First-principles data

We ran r2SCAN on La2AgSn (space group P4/mmm) and found that its reflectivity (450 nm) is 44 %, its reflectivity (550 nm) is 47 %, its reflectivity (633 nm) is 53 % and its reflectivity (650 nm) is 54 %.
When HfPdZn2 (space group F-43m) is calculated with r2SCAN, the reflectivity (450 nm) is 38 %, the reflectivity (550 nm) is 42 %, the reflectivity (633 nm) is 59 % and the reflectivity (650 nm) is 62 %.